Calculations on Au2HgSiS2Se2 (space group Fmm2, No. 42) with PET-OMat-S+D3(BJ) (machine-learned potential) (remark: without LO-TO splitting) yield a top zone-centre optical mode of 464 cm^-1.
Calculations on Sc3CuPd intermetallic (space group P2/m, No. 10) with PET-OMat-S (machine-learned potential) (remark: without LO-TO splitting) yield a top zone-centre optical mode of 233 cm^-1.
With r2SCAN+D3(BJ), we obtain for C14H8N2 (space group P21) (at 3 GPa) (remark: doubtful: this method may have relaxed the cell to another structure than the given one; without LO-TO splitting) a top zone-centre optical mode of 3271 cm^-1.
Calculations on Ti2FeIr2PdTl2 (space group P-4m2, No. 115) with HSE (remark: without LO-TO splitting) yield a top zone-centre optical mode of 249 cm^-1.
With PET-OMat-S (machine-learned potential), we obtain for NiCuSn8 intermetallic (space group C222, No. 21) (remark: without LO-TO splitting) a top zone-centre optical mode of 174 cm^-1.
With HSE, we obtain for Ba3Co (space group Cmmm) (remark: without LO-TO splitting) a top zone-centre optical mode of 103 cm^-1.
With SevenNet-l3i5 (machine-learned potential), we obtain for Au5Cd intermetallic (space group P-62m, No. 189) (remark: without LO-TO splitting) a top zone-centre optical mode of 120 cm^-1.
Calculations on Na2ScCoO4 (sodium scandium cobalt oxide) (space group P2/m, No. 10) with MACE-MPA-0 (machine-learned potential) (remark: without LO-TO splitting) yield a top zone-centre optical mode of 532 cm^-1.
Calculations on UReB3 (uranium rhenium boride) (space group P6_3/mmc, No. 194) (+0.8% [11-20] uniaxial strain) with r²SCAN (remark: without LO-TO splitting) yield a top zone-centre optical mode of 950 cm^-1.
With r²SCAN, we obtain for La4AsTe7 (space group P-4m2, No. 115) (remark: without LO-TO splitting) a top zone-centre optical mode of 157 cm^-1.
Calculations on Hf2ZrNi4Ge2Si2 (space group Immm, No. 71) with GGA-PBEsol (remark: without LO-TO splitting) yield a top zone-centre optical mode of 410 cm^-1.
Calculations on CrTa2CN2 (space group I4/mmm, No. 139) with PET-OMat-S (machine-learned potential) (remark: without LO-TO splitting) yield a top zone-centre optical mode of 825 cm^-1.